Calculated properties

compound  symmetry  method  ΔEf [eV atom⁻¹]
trigonal Mg6O5(O2)  P-3m1, No. 164  r2SCAN meta-GGA  -2.7
rhombohedral KYS2  R-3m, No. 166  r²SCAN+rVV10  -2.2
triclinic In4Sn3O12  P-1, No. 2  HSE06 hybrid DFT  -1.6
La6GaTe5  P-3m1  r²SCAN+D4  -1.6
tetragonal KAlGe2P4  I-4m2, No. 119  r2SCAN meta-GGA  -0.3
Pt2Ag3  R-3m  r2SCAN meta-GGA  -0.1
tetragonal Cu15RhB16S32  P-4, No. 81  r²SCANh  -0.5
triclinic AgC12As4N12F31  P1, No. 1  HSE06+D3  -1.2